At the r²SCAN level, SrTlCs2Br5 (P21) shows an E_f of -1.93 eV/atom.